Computed values

Task: estimate the HSE06 on r2SCAN geometries result for an O atom (bonded to 2 In, 1 Ga and 1 Zn; to 1 In, 1 Ga and 1 Zn without the defect; 3.46 Å from the defect) at an O vacancy holding one H (charge +1; as H on metal; the missing O was bonded to 1 In and 2 Ga; nearest metals Ga at 1.7 Å, Ga at 2.1 Å, In at 2.5 Å, Ga at 3.0 Å and Zn at 3.6 Å) in amorphous In-Ga-Zn oxide (In:Ga:Zn = 3:2:1) (remark: such values missed their lab check; a learned potential made the glass).
Answer: ¹⁷O NMR quadrupolar coupling parameter C_Q 2.47 MHz

Q: What does r2SCAN+rVV10//rev-vdW-DF2 give for TiBr4 adsorbed on Al-terminated γ-TiAl(110) precovered with 3.7 CH3CH(CH2)CH3 per nm² (1.37 nm² cell) (remark: the same calculation in rev-vdW-DF2 missed its lab check on clean surfaces; the surface itself rearranges; the energy of spin polarization is rev-vdW-DF2's; the program warned about an electronic state; an adsorbed state may be short-lived; may include a further rebuilding of the surface; the slab's lower magnetic state isn't used; it binds differently on the clean surface)?
A: The adsorption energy relative to that on the clean surface (positive = destabilized) is 2.13 eV.

Q: What does r2SCAN give for an In atom (bonded to 5 O; to 6 O without the defect; 2.31 Å from the defect) at an O vacancy with one H 4.6 Å away (charge -1; as H on metal; the missing O was bonded to 3 In and 1 Zn; the metals nearest to the vacant site are In at 1.7 Å, In at 2.3 Å, In at 2.5 Å, In at 2.5 Å and Zn at 3.5 Å) in a-In-Zn-O (cation ratio In:Zn = 1:1) (remark: not checked against measurements; a learned potential made the glass; it may ionize in a larger cell; metals trap two of the electrons, and in HSE06 such forms are almost never as stable as charge +1; without the cell's charged background, about 0.2 eV higher per unit of positive charge; with the core hole its sign may differ)?
A: The initial-state indium 1s core-electron binding energy minus its mean value in the film without defects is 0.38 eV and the defect-induced initial-state shift in the In 1s binding energy of the same atom is 0.52 eV.

Task: estimate the optB88-vdW on rev-vdW-DF2 geometries result for an ordered monolayer of the phosphonic acid C6H2F5O3P (R-PO(OH)2 → RPO3H* + ½ H2, R = pentafluorophenyl) on (111) face of bare aluminum (3.63 molecules per nm², 2 per cell) (remark: not checked against measurements; a thicker slab binds a little more weakly).
Answer: energy of reaction per attached molecule starting from the unfunctionalised substrate and the gas (negative if downhill) -3.19 eV

Task: estimate the r2SCAN+rVV10 result for the band of the antisymmetric N-C stretch of CH3 bonded to N (mixed with the rock of CH3 bonded to N; the higher in wavenumber of 2 such; 4 modes per cell) at the reacting site after the step Hf(NMe2)4 → Hf(NMe2)3* + NMe2* on clean (0001) surface of ruthenium (1.0 nm² cell) (remark: such values missed their lab check in r2SCAN+rVV10; the product may have lower forms).
Answer: harmonic wavenumber of the lowest mode in the band 1131 cm⁻¹ and harmonic frequency ω of the band's highest-frequency mode 1170 cm⁻¹

Task: estimate the r2SCAN result for Pca2₁ Hf0.75Zr0.25O2 with 3.12% Ti on the cation sites (stress-free, one quasi-random Hf23Zr8TiO64 cell, single domain, axis 1 the long one and 3 along the polarization as counted from fluorite) (remark: not checked against measurements).
Answer: stiffness tensor element c11 350 GPa, stiffness tensor element c22 402 GPa, stiffness tensor element c33 396 GPa, stiffness tensor element c23 125 GPa, stiffness tensor element c13 95 GPa and stiffness tensor element c12 129 GPa

Q: What does r2SCAN give for a Zn atom (bonded to 4 O; 3.80 Å from the defect) at an O vacancy holding two H (charge +2; as one H on metal and a hydroxyl; the missing O was bonded to 1 Ga and 3 Zn; nearest metals Ga at 1.7 Å, Zn at 2.3 Å, Zn at 2.8 Å, Zn at 3.0 Å and Zn at 3.4 Å) in a-Ga-Zn-O (cation ratio Ga:Zn = 1:2) (remark: not checked against measurements; a learned potential made the glass; without the cell's charged background, about 0.2 eV higher per unit of positive charge; with the core hole its sign may differ)?
A: The initial-state zinc 1s core-electron binding energy minus its mean value in the film without defects is 0.27 eV and the defect-induced initial-state shift in the Zn 1s binding energy of the same atom is -0.06 eV.

Task: estimate the r2SCAN ΔSCF on r2SCAN+rVV10 geometries result for an F atom (bonded to Nb; accepting an H bond from O; one of 4 alike) of intact adsorbed NbF5 on α-cristobalite SiO2(101) with 4.9 Q³ silanols/nm² (coverage 0.61 per nm²) (remark: not checked against measurements).
Answer: F 1s core-level shift vs. the mean of the 5 F atoms bonded to Nb in gas-phase NbF5 -1.46 eV, initial-state effect on the fluorine 1s binding-energy shift with respect to F bound to Nb in gas-phase NbF5, an average over 5 such atoms -0.64 eV and CLS_FS of F 1s with respect to F bonded to Nb in gaseous NbF5, a mean over 5 such atoms -0.82 eV